Task: estimate the r²SCAN result for Ge4Nb5 (P1).
Answer: density 8.12 g/cm³, energy above competing phases 89 meV/atom, cohesive energy 5.71 eV/atom and states at Fermi level 0.50 per eV per atom

Task: estimate the r²SCAN+rVV10 result for Bi16Cu4Li6Mg5Ni14 (R-3m).
Answer: density 8.90 g/cm³, energy above competing phases 66 meV/atom, cohesive energy 3.35 eV/atom and states at Fermi level 0.42 per eV per atom

Q: What does r²SCAN+rVV10 give for RbTaW6S14 (P-6)?
A: The density is 5.72 g/cm³, the energy above competing phases is -3 meV/atom and the cohesive energy is 5.68 eV/atom.

Q: What does r²SCAN give for LaSc3HfGeN3 (Cmcm)?
A: The density is 6.39 g/cm³, the cohesive energy is 6.20 eV/atom and the states at Fermi level is 0.249 per eV per atom.

Q: What does optB86b-vdW give for HLaLuO4SeY (R-3m)?
A: The density is 6.55 g/cm³.

Task: estimate the r²SCAN+rVV10 result for InLaS3SeSr (Pnma).
Answer: density 4.92 g/cm³ and cohesive energy 4.83 eV/atom

Task: estimate the r²SCAN result for Ba3Pt7Au8 (Cmmm).
Answer: density 14.93 g/cm³, energy above competing phases -7 meV/atom, cohesive energy 4.61 eV/atom and states at Fermi level 0.32 per eV per atom

Q: What does r²SCAN give for O8P2PbTi (C2/c)?
A: The density is 4.61 g/cm³, the energy above competing phases is -10 meV/atom and the cohesive energy is 5.63 eV/atom.

Q: What does r²SCAN give for YZrAs (P4/nmm)?
A: The density is 6.29 g/cm³, the energy above competing phases is 73 meV/atom, the cohesive energy is 5.36 eV/atom and the states at Fermi level is 0.53 per eV per atom.

Task: estimate the r²SCAN result for AlHf2LiN4 (Pc).
Answer: density 7.90 g/cm³, energy above competing phases 149 meV/atom and cohesive energy 6.22 eV/atom

Task: estimate the r²SCAN result for GaGeLiN4Si (Pc).
Answer: density 4.63 g/cm³ and cohesive energy 4.82 eV/atom

Q: What does r²SCAN+rVV10 give for BeHN2ORe (R3m)?
A: The density is 8.25 g/cm³.

Q: What does r²SCAN+U give for HgMnO6Te (P312)?
A: The density is 7.17 g/cm³ and the energy above competing phases is -39 meV/atom.

Q: What does r²SCAN give for Cu3AsSe2S2 (C2)?
A: The density is 5.14 g/cm³, the energy above competing phases is 24 meV/atom, the cohesive energy is 3.42 eV/atom and the states at Fermi level is 0.14 per eV per atom.

Task: estimate the r²SCAN+rVV10 result for Cd4In4IrLi3Pd4 (Fm-3m).
Answer: density 9.51 g/cm³, energy above competing phases 20 meV/atom, cohesive energy 3.32 eV/atom and states at Fermi level 0.30 per eV per atom

Task: estimate the r²SCAN result for MoRu2 (P63/mmc).
Answer: density 11.63 g/cm³, energy above competing phases 108 meV/atom, cohesive energy 6.01 eV/atom and states at Fermi level 0.88 per eV per atom

Q: What does r²SCAN give for Ta26Cu (Im-3m) (no spin)?
A: The density is 16.41 g/cm³, the cohesive energy is 7.78 eV/atom and the states at Fermi level is 1.086 per eV per atom.

Q: What does r²SCAN give for Fe6GeTe3 (P63/m)?
A: The density is 7.09 g/cm³, the energy above competing phases is 129 meV/atom, the cohesive energy is 3.85 eV/atom and the states at Fermi level is 0.41 per eV per atom.

Task: estimate the r²SCAN+rVV10 result for GdHg10LiS8Se4 (P1).
Answer: density 7.15 g/cm³ and energy above competing phases 99 meV/atom

Task: estimate the PBEsol result for CaO2Y (P4/mmm).
Answer: density 5.00 g/cm³, energy above competing phases 60 meV/atom and states at Fermi level 0.23 per eV per atom

Q: What does r²SCAN give for RbCuS2 (Cmcm)?
A: The density is 2.76 g/cm³, the energy above competing phases is 63 meV/atom and the cohesive energy is 3.32 eV/atom.

Q: What does r²SCAN give for HfMo2O8 (Pmn21)?
A: The density is 4.20 g/cm³, the energy above competing phases is -7 meV/atom and the cohesive energy is 6.22 eV/atom.

Task: estimate the PBEsol result for Hg2Pd5Sn (P4/mmm).
Answer: density 13.39 g/cm³, energy above competing phases 14 meV/atom and states at Fermi level 0.20 per eV per atom

Task: estimate the LAK result for Ba2BiNbO6 (Cmc21).
Answer: density 5.58 g/cm³

Task: estimate the r²SCAN+U result for AlFeNa2O4 (C2221).
Answer: density 3.03 g/cm³ and energy above competing phases 35 meV/atom

Task: estimate the r²SCAN result for CuMo6N2Zn3 (R32).
Answer: density 9.33 g/cm³, energy above competing phases 23 meV/atom, cohesive energy 4.51 eV/atom and states at Fermi level 0.48 per eV per atom

Task: estimate the r²SCAN+rVV10 result for CdTe2Zn (P-4m2).
Answer: density 5.76 g/cm³, energy above competing phases 12 meV/atom and cohesive energy 2.52 eV/atom

Task: estimate the r²SCAN result for N6ScTi4 (Cmcm).
Answer: density 4.80 g/cm³, energy above competing phases 4 meV/atom, cohesive energy 6.51 eV/atom and states at Fermi level 0.15 per eV per atom

Q: What does r²SCAN+rVV10 give for Ac3AsCsSbTe2 (P2/m)?
A: The density is 6.50 g/cm³, the energy above competing phases is 26 meV/atom and the cohesive energy is 4.58 eV/atom.

Q: What does PBEsol give for CaF2-type NiSi2?
A: The density is 4.88 g/cm³, the energy above competing phases is -44 meV/atom and the states at Fermi level is 0.29 per eV per atom.
In experiments on it, the density is 4.8 g/cm³ (cubic, calculated from X-ray lattice constants).

Task: estimate the r²SCAN result for As2Ba2Cd (Cmc21).
Answer: density 5.42 g/cm³, energy above competing phases -70 meV/atom and cohesive energy 3.34 eV/atom

Q: What does r²SCAN give for C3Hf4O (Pm-3m)?
A: The density is 12.99 g/cm³, the energy above competing phases is 69 meV/atom, the cohesive energy is 7.89 eV/atom and the states at Fermi level is 0.21 per eV per atom.